Simulation summary

Crystal & Symmetry & System & Theory & Result \\
\hline
holmium nickel borocarbide & I4/mmm & (100) slab, 5.2 Å slab & GGA-PBEsol & net moment 0.60 μB/atom \\
B2 MnPd & - & substitutional cobalt impurity at the palladium site, 1/16 substitution & GGA-PBEsol & substitution energy 0.85 eV \\